First-principles data

| crystal | symmetry | case | functional | remark | result |
|---|---|---|---|---|---|
| stannite Cu2ZnGeSe4 | I-42m | Ti substituting for Cu, 1 in 8 | DFT-PBEsol | doubtful | substitution energy -0.20 eV |
| La2PtAl intermetallic | No. 160 | (11-20) face, slab thickness = 13.6 Å | hybrid DFT (HSE06) | - | theoretical band gap Eg 0.00 eV |
| CaLaNiCu | Amm2 | - | SevenNet-l3i5 (machine-learned potential) | - | K0 48 GPa |
| yttrium boride (YB4) | No. 127 | N dopant on a B site (site 1 of 3), 1 of 32 replaced | DFT-PBEsol | - | substitution energy 2.11 eV |